| Compound | Space group | Theory | ΔHf [eV/atom] |
|---|---|---|---|
| tetragonal NbTiMo | I4mm | SevenNet-l3i5 (machine-learned potential) | -0.11 |